## hydroxylated α-Al$_2$O$_3$(0001), with 15.3 bridging OH per nm², reaction O-Ta(NtBu)(NEt2)2* + H2O → O-Ta(NtBu)(NEt2)(OH)* + HNEt2 (co-reactant's ligand exchange; following O-H* + Ta(NtBu)(NEt2)3 → O-Ta(NtBu)(NEt2)2* + HNEt2; the grafted Ta is bonded to one O and two OH of the surface), 1.37 nm² supercell
HSE06-D3(BJ)//r2SCAN+rVV10 results
lowest unoccupied level of the slab (after the step, with any gaseous product gone, relative to vacuum): -0.84 eV

## α-cristobalite SiO$_2$(101) slab with 4.9 single Si–OH groups per square nanometer of surface, reaction Ge-O-H* + TiCl4 → Ge-O-TiCl3* + HCl (next cycle's ligand exchange; following O-H* + GeCl4 → O-GeCl3* + HCl and then O-GeCl3* + H2O → O-GeCl2(OH)* + HCl and then O-GeCl2(OH)* + H2O → O-GeCl(OH)2* + HCl and then O-GeCl(OH)2* + H2O → O-Ge(OH)3* + HCl; the grafted Ge is bonded to one O of the surface), 1.63 nm² supercell
HSE06-D3(BJ)//r2SCAN+rVV10 results
lowest unoccupied level of the slab (after the step, with any gaseous product gone, relative to vacuum): -3.94 eV

## β-phase Si$_3$N$_4$(0001) at coverages of 6.0 NH$_2$ nm⁻² and 6.0 NH nm⁻², reaction Si-N-H* + Si2Cl6 → Si-N-Si(SiCl3)Cl2* + HCl (next cycle's ligand exchange; following N-H* + SiCl4 → N-SiCl3* + HCl and then N-SiCl3* + NH3 → N-SiCl2(NH2)* + HCl and then N-SiCl2(NH2)* + NH3 → N-SiCl(NH2)2* + HCl and then N-SiCl(NH2)2* + NH3 → N-Si(NH2)3* + HCl; the grafted Si is bonded to one NH of the surface; SiCl3 = trichlorosilyl), 1.50 nm² supercell
HSE06-D3(BJ)//r2SCAN+rVV10 results
lowest unoccupied level of the slab (after the step, with any gaseous product gone, relative to vacuum): -1.41 eV

## Ge(111) with a single hydrogen atom chemisorbed on each first-layer germanium atom, etch step (*Ge)GeH(OH)2 + H2O(g) → *GeH + GeH(OH)3(g) (H2O breaking the last Ge-Ge back bond), 1.25 nm² surface cell
HSE06-D3(BJ)//r2SCAN+rVV10 results
remark: its k-points omit Γ, so the gap may be too wide
lowest unoccupied level of the slab (after the step, with any gaseous product gone, relative to vacuum): -3.05 eV